crystal  space group  theory  remark  alloy formation enthalpy from the R3 parent compounds Tl3WO3F3 and In3WO3F3 [meV atom⁻¹]
F3InO3Tl2W  R3  rSCAN  doubtful: it includes the strain energy of another functional's geometry  -0.992